According to r2SCAN, CaMg$_2$Au$_4$ in #71 has an interband ε$_2$ at 0.5 eV of 77, an interband ε$_2$ at 0.75 eV of 56, an interband ε$_2$ at 1 eV of 39, an interband ε$_2$ at 1.25 eV of 27, an interband ε$_2$ at 1.5 eV of 26 and an interband ε$_2$ at 2 eV of 11.
At the r2SCAN level, BaCu$_2$F$_8$ in #82 shows a m$_h$* (∥ c) of 29 m_e.
At the r2SCAN level, FeRu$_2$Rh$_9$ in #123 shows an average Bader charge of Fe of 0.76 e, an average Bader charge of Ru of 0.22 e and an average Bader charge of Rh of -0.13 e.
At the r²SCAN+rVV10 level, GaPSe4 in P-42c shows an energy separation between the two highest valence bands of 0.50 eV.
According to r²SCAN+rVV10 shifted to the HSE06 gap, Sr$_3$AlSb$_3$ in #64 has a computed energy difference ΔE (absorption onset minus band gap) of 0.45 eV, a direct absorption onset at α = 10 μm⁻¹ of 1.99 eV, a coefficient of direct absorption for 589 nm light of 12 per μm and a photovoltaic efficiency limit of a 0.5 μm film from direct optical transitions of 21.9 %.
According to r²SCAN+rVV10, Ba$_2$Mg$_2$P$_3$ in #12 has an elastic constant C$_{46}$ of -2.9 GPa.
At the r2SCAN level, Ta4C2N in R-3m shows a ⟨V$_{Bader}$⟩(Ta) of 13.1 Å3, a ⟨V$_{Bader}$⟩(C) of 10.9 Å3 and a ⟨V$_{Bader}$⟩(N) of 11.2 Å3.
At the r2SCAN level, Sr$_2$Cu$_5$Zn$_4$ in #69 shows an E$_{form}$ of -0.13 eV per atom.
According to r²SCAN+U, Na2Ni2MnO6 in C2/m has a largest sphere-integrated spin magnetic moment of 2.61 Bohr magnetons.
According to r2SCAN, VW$_3$B$_4$ in #25 has a ⟨V$_{Bader}$⟩(V) of 8.6 Å3, a ⟨V$_{Bader}$⟩(W) of 13.0 Å3 and a ⟨V$_{Bader}$⟩(B) of 8.2 Å3.
According to r²SCAN+U, Mg2NiO3 in C2/m has an electron effective mass of 5.60 m_e.
According to r2SCAN, FeCoPd$_4$ in #123 has an unscreened Drude plasma energy of 6.50 eV, a minimum unscreened plasma energy over polarizations of 5.61 eV, a lowest bulk plasmon energy of 8.31 eV, a localized surface plasmon resonance quality factor −ε$_1$/ε$_2$ at 633 nm of 0.51, an absorptance averaged over the solar spectrum in the opaque limit of 31 % and a luminous transmittance T$_{lum}$ for a 10 nm thin film of 20 %.